First-principles data

monoclinic Ag2Ga2Te3Se in No. 5, F_Se defect by HSE06 -> transition level above valence band (+1/-1) 0.87 eV, transition level below conduction band (+1/-1) 0.39 eV
tetragonal Ba3Hf2O7 in No. 139, Vac_Hf defect by HSE06 -> transition level above valence band (-3/-4) 1.71 eV, transition level below conduction band (-3/-4) 3.48 eV